First-principles data

H2O impurity (one molecule, intact or as two OH) in underdense amorphous InGaZnO4 (5.24 g/cm³), at a site beside a void where it rests at charge 0 as two hydroxyls, with O bonded to Zn at 2.11 Å, In at 2.19 Å, Zn at 2.23 Å, and O bonded to Zn at 1.95 Å, Zn at 1.95 Å by r2SCAN (remark: a learned potential made the glass; not checked against measurements, and a related check on crystals missed; one site in one model) -> energy as two hydroxyls less that as the whole molecule -0.12 eV